Calculated properties

the lithium yttrium platinum germanide LiYPtGe (space group F-43m) was studied in ωB97X, where its calculated energy gap equals 4.58 eV. InAlGa2As2P2 (space group Pm) was studied in PET-OMat-S (machine-learned potential), where its cell volume per atom equals 23.5 A^3/atom. barium bismuth oxyborate (BaBiBO4) (space group C2/m) was studied in MACE-MPA-0 (machine-learned potential), where its E_form equals -2.35 eV/atom. intermetallic Sc5MnCu4 (space group P4/mmm) was studied in EV93, where its electronic density of states near the Fermi level (within about 0.2 eV) equals 0.901 states/eV per atom, its near-EF spin polarization equals -23.34 % and its largest on-site spin moment equals 2.132 μB. Within SevenNet-l3i5 (machine-learned potential), the (100) surface of barium nickel ruthenium germanide BaNiRuGe2 (space group I-4m2) (4.0 Å thin film) is found to have a γ_surf of 0.91 J m-2. Within DFT-r2SCAN, the neutral chromium self-interstitial in strontium chromium arsenide SrCr2As2 (space group I4/mmm) (25-atom cell, μi = μi(pure element)) (remark: not the ground state; doubtful) is found to have a defect formation energy of 2.38 eV. Within SCAN, the cesium tin lead selenide Cs2SnPbSe6 (space group P1) (remark: doubtful: it includes the strain energy of another functional's geometry) is found to have an E_form of -0.67 eV/atom. Lead substituting for lithium (site 2 of 2) in lithium calcium hafnium fluoride Li2CaHfF8 (space group I-4) (on 1 of 4 sublattice sites) was studied in r2SCAN+rVV10, where its energy of substitution equals 5.78 eV. Within DFT (LDA), a neutral Zr vacancy in Zr2VNi3 (space group R-3m) (24-atom cell, from the pure elements) (remark: doubtful: it includes the strain energy of another functional's geometry) is found to have a defect formation energy of 2.95 eV. Nitrogen substituting for carbon (next to 6 V) in C1 Si1 Ta1 V1 (space group P-3m1) (on 1 of 8 sublattice sites) was studied in rMS-RPBEl, where its energy of substitution equals -0.53 eV. Within mBEEF, a 2D sheet of S3 Ta1 Te1 W1 is found to have an electronic density of states near the Fermi level (within about 0.4 eV) of 0.482 states/eV per atom. A neutral niobium-site vacancy (4-fold site) in C2 Nb4 Si1 (space group Cmcm) (42 atoms per supercell) was studied in DFT-r2SCAN, where its electronic density of states near the Fermi level (within about 0.4 eV) equals 0.377 states/eV per atom.